compound & symmetry & system & functional & result \\
\hline
CuInSSe & R3m & - & PET-MAD-S 1.6 (machine-learned potential) & volume 22.6 Å³/atom \\
NbSiC$_2$ & P3m1 & P3m1 order with 38% unlike pairs & PET-OMAD-S (machine-learned potential) & shear modulus (Hill average) 68.15 GPa; Young's modulus (Hill average) 183.1 GPa; elastic constant C11 318.5 GPa; elastic constant C12 106.2 GPa; elastic constant C13 137.9 GPa; elastic constant C33 356.7 GPa \\